Computed values

- Ir3Rh5 (P4/mmm), (110) surface, 7.6 Å film: MACE-MPA-0 (machine-learned potential) surface energy σ 2.54 J m⁻²
- hexagonal CoSn (P6<sub>3</sub>/mmc), (10-10)-oriented surface, film 10.0 angstroms in thickness: r2SCAN surface energy σ 1.38 J m⁻²
- monoclinic KLiZnO<sub>2</sub> (C2/m), (110)-oriented surface, film 9.4 angstroms in thickness: r2SCAN surface energy σ 1.04 J m⁻²
- monoclinic Rb<sub>2</sub>Cu<sub>2</sub>HfTe<sub>4</sub> (C2/m), (110)-oriented surface, film 11.9 angstroms in thickness: r2SCAN+SOC (remark: doubtful: it includes the strain energy of another functional's geometry) surface energy σ 0.27 J m⁻²
- monoclinic GaAlB<sub>2</sub>P<sub>4</sub> (Cm), (010)-oriented surface, film 7.0 angstroms in thickness: PET-OMat-S (machine-learned potential) surface energy σ 0.87 J m⁻²
- hexagonal V<sub>2</sub>AlN (P6<sub>3</sub>/mmc), (11-20)-oriented surface, film 4.3 angstroms in thickness: r2SCAN surface energy σ 2.36 J m⁻²
- tetragonal CaLa<sub>2</sub>Pd<sub>2</sub> (P4/mbm), (100)-oriented surface, film 11.9 angstroms in thickness: PBEsol surface energy σ 0.98 J m⁻²
- orthorhombic VSnS<sub>4</sub> (Imma), (110)-oriented surface, film 9.8 angstroms in thickness: HSE06 (remark: doubtful: it includes the strain energy of another functional's geometry) surface energy σ 0.23 J m⁻²
- Cs2TlSb (P21/m), (010) surface, 7.1 Å film: PBEsol surface energy σ 0.25 J m⁻²
- RuCuO4 (P21/c), (010) surface, 8.7 Å film: r2SCAN surface energy σ 0.80 J m⁻²
- orthorhombic In<sub>4</sub>GaTe<sub>5</sub> (Immm), (010)-oriented surface, film 9.2 angstroms in thickness: r2SCAN surface energy σ 0.22 J m⁻²
- rhombohedral La<sub>2</sub>PtAl (R3m), (11-20)-oriented surface, film 6.8 angstroms in thickness: optPBE-vdW (remark: doubtful: it includes the strain energy of another functional's geometry) surface energy σ 1.08 J m⁻²
- orthorhombic Zr<sub>2</sub>Ta<sub>2</sub>MoC<sub>5</sub> (Imm2), (010)-oriented surface, film 9.0 angstroms in thickness: PET-OMat-S (machine-learned potential) surface energy σ 1.20 J m⁻²
- monoclinic CsHgFCl<sub>2</sub> (P2<sub>1</sub>/m), (010)-oriented surface, film 9.0 angstroms in thickness: HSE06 (remark: doubtful: it includes the strain energy of another functional's geometry) surface energy σ 0.08 J m⁻²
- trigonal Y<sub>3</sub>Sb<sub>2</sub>Se (P-3m1), (11-20)-oriented surface, film 8.5 angstroms in thickness: r2SCAN surface energy σ 1.04 J m⁻²
- monoclinic Nb<sub>2</sub>WMo<sub>6</sub> (C2/m), (001)-oriented surface, film 9.8 angstroms in thickness: PBEsol surface energy σ 3.29 J m⁻²
- orthorhombic AgCuIn<sub>2</sub>Bi<sub>2</sub> (F222), (110)-oriented surface, film 9.7 angstroms in thickness: HSE06 (remark: doubtful: it includes the strain energy of another functional's geometry) surface energy σ 0.39 J m⁻²
- Cs2AuCuSe2 (C2/m), (010) surface, 8.1 Å film: PET-OMAD-S (machine-learned potential) surface energy σ 0.25 J m⁻²
- Pd3AuBi6Sb2 (R-3), (0001) surface, 4.0 Å film: HSE06 (remark: doubtful: it includes the strain energy of another functional's geometry) surface energy σ 0.28 J m⁻²
- TiZn3 (P63/mmc), (0001) surface, 6.4 Å film: r2SCAN surface energy σ 1.58 J m⁻²
- MoSi2-type Au<sub>2</sub>Al, (101)-oriented surface, film 9.3 angstroms in thickness: PBEsol surface energy σ 1.37 J m⁻²
- MgCd2Te3 (Cmc21), (110) surface, 9.0 Å film: PET-MAD-S 1.6+D3(BJ) (machine-learned potential) surface energy σ 0.39 J m⁻²
- monoclinic Mn<sub>2</sub>Ag<sub>2</sub>AsS<sub>6</sub> (C2/m), (110)-oriented surface, film 10.1 angstroms in thickness: PET-OMat-S (machine-learned potential) (remark: not the ground state) surface energy σ 0.41 J m⁻²
- barite (barium sulfate), (001)-oriented surface, film 3.6 angstroms in thickness: r2SCAN+D3(BJ)-ATM surface energy σ 0.50 J m⁻²